When trigonal EuSnN2 (P3m1, trigonal) (under biaxial strain of +0.8% in the (0001) plane) is calculated with GGA-PBEsol (remark: doubtful: the average over energy may be far from the value at the Fermi level itself, and can even change the other way), the density of states within about 0.2 eV of the Fermi level is 1.072 states/eV per atom.